Computed values

clean Cu(100), reaction MoCl5 → MoCl4* + Cl* at a full inhibitor layer of (dimethylamino)trimethylsilane (bound by SiMe3(NMe2) → SiC5H14N* + ½ H2; 2.0 per nm²), 1.01 nm² supercell, gas pressure 10 Pa | transition-state theory on optB88-vdW//r²SCAN+rVV10 (remark: not checked against measurements; an unconfirmed saddle; with estimated vibrations) | log10 of the reverse rate constant in s⁻¹ at 400 °C: 8.2 | log10 of the reaction probability at 400 °C: -1.0
clean TiN(100), reaction Ru(tmm)(CO)3 → Ru(tmm)(CO)2* + CO* (Ru(tmm)(CO)3 = tricarbonyl(trimethylenemethane)ruthenium) at a full inhibitor layer of 1,3-dimethylimidazol-2-ylidene (bound by IMe → C5H7N2* + ½ H2; 3.4 per nm²), 1.78 nm² supercell, gas pressure 10 Pa | transition-state theory on r²SCAN+rVV10 (remark: not checked against measurements; a product has no bond to the surface, and might desorb; an unconfirmed saddle; its electronic state is in doubt; with estimated vibrations) | log10 of the reverse rate constant in s⁻¹ at 250 °C: 6.0
amorphous Si3N4 with 4.3 NH2 and 4.3 NH per nm², carrying the product of N-H* + CoCp2 → N-Co(C5H5)* + CpH, reaction Co(C5H5)* + H2 → CoH* + CpH, 1.16 nm² cell, gas at 10 Pa | transition-state theory on ωB97M-V//r²SCAN+rVV10 (remark: not checked against measurements; its edge-sharing tetrahedra may be unusually reactive; one patch of a glass that a learned potential made; the precursor's own reaction is doubtful; the reference surface relaxed to a lower form; the slab has a lower form) | log10 of the reverse rate constant in s⁻¹ at 250 °C: 11.7 | Arrhenius-form activation energy for release of the gaseous product from the surface at 250 °C: 0.80 eV | log10 k in s⁻¹ for the product desorption step at 250 °C: 9.6 | log10 of the reaction probability at 250 °C: -11.9
clean C54-TiSi2(001) surface, reaction C5H7O2* + H2O → Hacac + OH* at a full inhibitor layer of acetylacetone (enol) (bound by Hacac → C5H7O2* + H*; 2.6 per nm²), 1.57 nm² supercell, gas pressure 10 Pa | transition-state theory on r²SCAN+rVV10 (remark: this method missed its lab check on layers' densities and losses; a structure isn't fully relaxed; the slab has a lower form) | log10 of the reverse rate constant in s⁻¹ at 250 °C: 9.8 | Arrhenius-form activation energy for release of the gaseous product from the surface at 250 °C: 1.52 eV | log10(A_des / s⁻¹) for the gaseous product at 250 °C: 18.1 | log10 k in s⁻¹ for the product desorption step at 250 °C: 3.4
bare Mo(110), reaction C2F3O* + H2 → C2HF3O + H* at a full inhibitor layer of CF3COOH (bound by CF3COOH → C2OF3* + O* + ½ H2; 3.9 per nm²), 1.54 nm² cell, gas at 10 Pa | transition-state theory on r²SCAN+rVV10 (remark: this method missed its lab check on layers' densities and losses; a lower path may exist) | log10 of the reverse rate constant in s⁻¹ at 250 °C: 6.5 | log10 of the reaction probability at 250 °C: -10.9
clean Ta(110), reaction Ru(EtCp)2 → C14H17Ru* + H* (by C-H scission; Ru(EtCp)2 = bis(ethylcyclopentadienyl)ruthenium), 1.23 nm² supercell, gas pressure 10 Pa | transition-state theory on r²SCAN+rVV10 (remark: this method missed its lab check on sticking probabilities; with estimated vibrations) | log10 of the reverse rate constant in s⁻¹ at 250 °C: 2.3 | log10 of the reaction probability at 250 °C: 0.0
bare cubic TaN(100), distorted, reaction MoO2(acac)2 → C10H13MoO6* + H* (by C-H scission, on the surface's metal atoms; MoO2(acac)2 = bis(acetylacetonato)dioxomolybdenum), 1.54 nm² supercell, gas pressure 10 Pa | transition-state theory on rev-vdW-DF2//r²SCAN+rVV10 (remark: this method missed its lab check on sticking probabilities; crowded by its periodic images; its electronic state is in doubt; other bonds change too; the ideal slab's distortion is peculiar to this cell) | log10 of the reverse rate constant in s⁻¹ at 250 °C: 9.9
(OH + H)/Si(100)-(2×1) (1 OH and 1 H per dimer, all OH on the same side of the row), reaction O-H* + MoCl5 → O-MoCl4* + HCl, 1.18 nm² supercell, gas pressure 10 Pa | transition-state theory on r²SCAN+rVV10 (remark: this method missed its lab check on sticking probabilities; a lower, reacted state exists; other bonds change too) | log10 of the reverse rate constant in s⁻¹ at 250 °C: 11.0 | log10 of the reaction probability at 250 °C: 0.0
surface-hydroxylated (-111)-oriented monoclinic HfO2 carrying 2.3 terminally bound and 2.3 bridged OH per nm², reaction O-H* + MoF6 → O-MoF5* + HF (with that O pulled off the surface), 1.31 nm² supercell, gas pressure 10 Pa | transition-state theory on r²SCAN+rVV10 (remark: this method missed its lab check on sticking probabilities; a lower path may exist; with estimated vibrations) | log10 of the reverse rate constant in s⁻¹ at 250 °C: 9.9 | log10 of the reaction probability at 250 °C: 0.0
clean W(110), reaction MoO2Cl2 → MoOCl2* + O* at a full inhibitor layer of ethanol (bound by EtOH → C2H5O* + ½ H2; 6.7 per nm²), less one molecule per cell,, 1.48 nm² supercell, gas pressure 10 Pa | transition-state theory on optB88-vdW//r²SCAN+rVV10 (remark: not checked against measurements; from a constrained structure, not a true saddle; other bonds change too; the reference layer relaxed to a lower form; the top may be a constrained point on the way into the layer; the top of the way in, as none of the reaction's own was located; with estimated vibrations) | log10 of the reverse rate constant in s⁻¹ at 400 °C: -5.8
clean Pt(111), reaction Hf(NMe2)4 → C8H23HfN4* + H* (by C-H scission; Hf(NMe2)4 = tetrakis(dimethylamido)hafnium) at a full inhibitor layer of butanal (bound by butanal → C4H7O* + ½ H2; 5.4 per nm²), less one molecule per cell,, 1.67 nm² supercell, gas pressure 10 Pa | transition-state theory on rev-vdW-DF2//r²SCAN+rVV10 (remark: not checked against measurements; a product has no bond to the surface, and might desorb; the reference layer relaxed to a lower form; with estimated vibrations) | log10 of the reverse rate constant in s⁻¹ at 250 °C: 7.4
a-MoO3 surface (4.1 OH nm⁻²) representing the native oxide of molybdenum, reaction [C2H5O]* + MoO2Cl2 → Cl* + [C2H5O]MoO2Cl at a full inhibitor layer of ethanol (bound by EtOH + OH* → C2H5O* + H2O; 3.4 per nm²), less one molecule per cell,, 1.46 nm² supercell, gas pressure 10 Pa | transition-state theory on ωB97M-V//r²SCAN+rVV10 (remark: not checked against measurements; from a constrained structure, not a true saddle; in the adsorbed product the ligand only bridges to the surface; one patch of a glass that a learned potential made; the constraint may raise the top; the products lie above the transition state; with estimated vibrations) | log10 of the reverse rate constant in s⁻¹ at 400 °C: 11.0
Cu2O(100) with 5.6 bridging OH per nm² (a model of copper's native oxide), carrying the product of O-H* + Ru(EtCp)(dmpd) → O-Ru(EtCp)* + Hdmpd, reaction Ru(EtCp)* + H2 → RuH(EtCp)* + H* (with that H on an atom that held the fragment), 1.43 nm² supercell, gas pressure 10 Pa | transition-state theory on HSE06-D3(BJ)//r²SCAN+rVV10 (remark: not checked against measurements; the precursor's own reaction is doubtful) | log10 of the reverse rate constant in s⁻¹ at 250 °C: 4.0
amorphous Al2O3 surface with an OH density of 7.2 nm⁻², reaction O-H* + MoO2Cl2 → O-MoO2Cl* + HCl at a full inhibitor layer of pinacolborane (bound by HBpin + H* → BC6H12O2* + H2; 2.7 per nm²), less one molecule per cell,, 1.11 nm² supercell, gas pressure 10 Pa | transition-state theory on r²SCAN+rVV10 (remark: not checked against measurements; one patch of a glass that a learned potential made; other bonds change too; the slab has a lower form; with estimated vibrations) | log10 of the reverse rate constant in s⁻¹ at 400 °C: 5.3 | Arrhenius-form activation energy for release of the gaseous product from the surface at 400 °C: 0.79 eV | log10(A_des / s⁻¹) for the gaseous product at 400 °C: 16.1 | log10 k in s⁻¹ for the product desorption step at 400 °C: 10.2
hydroxylated m-ZrO2(-111) with 4.5 bridging OH/nm², reaction O-H* + MoO2(acac)2 → O-MoO2(acac)* + Hacac (MoO2(acac)2 = bis(acetylacetonato)dioxomolybdenum), 1.33 nm² supercell, gas pressure 10 Pa | transition-state theory on r²SCAN+rVV10 (remark: this method missed its lab check on sticking probabilities; with estimated vibrations) | log10 of the reverse rate constant in s⁻¹ at 250 °C: -3.3 | log10 of the reaction probability at 250 °C: 0.0
clean Ru(0001), reaction C4H7O2* → C4H7O* + O* at a full inhibitor layer of butanoic acid (bound by nPrCOOH → C4H7O2* + ½ H2; 6.3 per nm²), simulation cell cross-section 1.57 nm² | transition-state theory on rev-vdW-DF2//r²SCAN+rVV10 (remark: r2SCAN+rVV10 missed its lab check on layers' densities and losses; the products may lie far above their lowest places; with estimated vibrations) | log10 of the reverse rate constant in s⁻¹ at 250 °C: 9.5
native cobalt oxide, modelled as wurtzite CoO(0001) with 5.7 bridging OH/nm², reaction Mo(cht)(CO)3 → C10H7MoO3* + H* (by C-H scission, and then H2O leaves to the gas, taking the surface's OH with it; Mo(cht)(CO)3 = tricarbonyl(cycloheptatriene)molybdenum), 1.40 nm² supercell, gas pressure 10 Pa | transition-state theory on optB88-vdW//r²SCAN+rVV10 (remark: r2SCAN+rVV10 missed its lab check on sticking probabilities; a lower path may exist; this method nearly closes the oxide's gap) | log10 of the reverse rate constant in s⁻¹ at 250 °C: 7.8 | log10 of the reaction probability at 250 °C: -6.8
rutile SnO2(110) terminated by 4.7 terminal and 4.7 bridging OH groups per nm², reaction O-H* + RuCp2 → O-Ru(C5H5)* + CpH (RuCp2 = bis(cyclopentadienyl)ruthenium), 1.29 nm² supercell, gas pressure 10 Pa | transition-state theory on rev-vdW-DF2//r²SCAN+rVV10 (remark: this method missed its lab check on sticking probabilities; other bonds change too; sensitive to the slab's thickness) | log10 of the reverse rate constant in s⁻¹ at 250 °C: 9.3 | log10 of the reaction probability at 250 °C: -17.1
disordered RuO2 on Ru(0001) with an OH density of 3.8 nm⁻² (ruthenium native-oxide model), reaction AlMe2(OiPr) → AlMe(OiPr)* + Me* (AlMe2(OiPr) = isopropoxodimethylaluminium), 1.57 nm² supercell, gas pressure 10 Pa | transition-state theory on rev-vdW-DF2//r²SCAN+rVV10 (remark: this method missed its lab check on sticking probabilities; a higher saddle may lie on the way; a lower, reacted state exists; a structure isn't fully relaxed; its electronic state is in doubt; one patch of a glass that a learned potential made; the reference surface relaxed to a lower form) | log10 of the reverse rate constant in s⁻¹ at 250 °C: 7.9
clean Co(0001), reaction Ru(acac)3 → C15H20O6Ru* + H* (by C-H scission; Ru(acac)3 = tris(acetylacetonato)ruthenium), 1.47 nm² supercell, gas pressure 10 Pa | transition-state theory on r²SCAN+rVV10 (remark: this method missed its lab check on sticking probabilities; a higher saddle may lie on the way; with estimated vibrations) | log10 of the reverse rate constant in s⁻¹ at 250 °C: 6.2 | log10 of the reaction probability at 250 °C: 0.0
hydroxylated h-La2O3(0001) with 10.0 OH nm⁻², reaction Ru(tmm)(CO)3 → RuC7H6O3* (in which the surface's O-H bond parts; Ru(tmm)(CO)3 = tricarbonyl(trimethylenemethane)ruthenium) at a full inhibitor layer of aniline (bound by aniline + OH* → C6H6N* + H2O; 3.3 per nm²), 1.20 nm² supercell, gas pressure 10 Pa | transition-state theory on HSE06-D3(BJ)//r²SCAN+rVV10 (remark: not checked against measurements; includes a rearrangement of the surface; other bonds change too; the inhibitors move aside, over an unknown barrier; the slab has a lower form; the surface has many forms, and lower ones may exist; with estimated vibrations) | log10 of the reverse rate constant in s⁻¹ at 250 °C: -3.9
bare WC(0001) with W termination, reaction RuCp2 → C10H9Ru* + H* (by C-H scission; RuCp2 = bis(cyclopentadienyl)ruthenium), 0.88 nm² supercell, gas pressure 10 Pa | transition-state theory on optB88-vdW//r²SCAN+rVV10 (remark: r2SCAN+rVV10 missed its lab check on sticking probabilities; a lower, reacted state exists; the saddle may be that of another motion) | log10 of the reverse rate constant in s⁻¹ at 250 °C: -1.9 | log10 of the reaction probability at 250 °C: 0.0
amorphous WO3 with 4.1 OH per nm² (a model of tungsten's native oxide), carrying the product of O-H* + Ru(EtCp)(NC4H4) → O-Ru(EtCp)* + pyrrole, reaction Ru(EtCp)* + H2 → RuH(EtCp)* + H* (with that H on an atom that held the fragment), 1.46 nm² supercell, gas pressure 10 Pa | transition-state theory on r²SCAN+rVV10 (remark: not checked against measurements; one patch of a glass that a learned potential made; the reference surface relaxed to a lower form) | log10 of the reverse rate constant in s⁻¹ at 250 °C: 8.6
dehydrated a-SiO2 (1.4 free OH nm⁻², strained and exposed Si), reaction O-H* + Ru(tmm)(CO)3 → O-Ru(CO)3(tmm·H)* (Ru(tmm)(CO)3 = tricarbonyl(trimethylenemethane)ruthenium) at a full inhibitor layer of butanethiol (bound by BuSH → C4H9S* + H*; 0.7 per nm²), 1.45 nm² supercell, gas pressure 10 Pa | transition-state theory on optB88-vdW//r²SCAN+rVV10 (remark: not checked against measurements; from a constrained structure, not a true saddle; one patch of a glass that a learned potential made; the slab has a lower form; the true top may be higher; with estimated vibrations) | log10 of the reverse rate constant in s⁻¹ at 250 °C: 0.7
bare NiSi(010), in the setting Pnma, whose b is the shortest axis, reaction RuCp2 → C10H9Ru* + H* (by C-H scission; RuCp2 = bis(cyclopentadienyl)ruthenium), 1.13 nm² cell, gas at 10 Pa | transition-state theory on optB88-vdW//r²SCAN+rVV10 (remark: r2SCAN+rVV10 missed its lab check on sticking probabilities; a higher saddle may lie on the way; crowded by its periodic images; the slab has a lower form; with estimated vibrations) | log10 of the reverse rate constant in s⁻¹ at 250 °C: 4.9 | log10 of the reaction probability at 250 °C: 0.0